DFT results

Task: estimate the DFT (r2SCAN) result for SrFeIrO6 (space group C2).
Answer: density 5.87 g/cm³ and cohesive energy 4.93 eV/atom

Q: What does r²SCAN+rVV10 give for a (111)-oriented Ca6Al2O surface (space group C2/m) (remark: perhaps lowered by a distortion)?
A: The surface energy is 0.7 J/m2.

Task: estimate the DFT (r2SCAN) result for a (110)-oriented magnesium monoxide surface (space group F-43m).
Answer: surface energy 1.5 J/m2
Experiment gives MgO (Fm-3m) a surface energy of 1.2 J/m² (298 K).

Q: What does G0W0@r²SCAN, with the vacuum from r²SCAN give for a (01-2)-oriented Sc4Ti3O12 surface (space group P-1)?
A: The ionisation energy by G0W0 at the most stable face is 7.97 eV and the electron affinity by G0W0 at the most stable face is 3.23 eV.

Q: What does DFT (r2SCAN) give for a (31-1)-oriented Ta2Cr2C3 surface (space group C2/m)?
A: The surface energy is 1.9 J/m2.

Task: estimate the r²SCANh result for Zn16GeSi7O32 (space group Cm).
Answer: calculated band gap with spin-orbit coupling 4.26 eV, density 4.37 g/cm³ and energy above competing phases 19 meV/atom

Q: What does band alignment in G0W0 (on r²SCAN's bands) give for a (10-14)-oriented CsTlO2 surface (space group R-3m) (against: GaAs)?
A: The ionisation energy by G0W0 is 4.58 eV, the electron affinity by G0W0 is 2.39 eV, the barrier for electrons from GaAs by G0W0 at the most stable face is 1.77 eV, the barrier for holes from GaAs by G0W0 at the most stable face is -1.16 eV and the limiting barrier from GaAs by G0W0 is -1.16 eV.

Task: estimate the DFT (r2SCAN) result for BiMgO3 (space group R3).
Answer: shear modulus 59 GPa and Young's modulus 152 GPa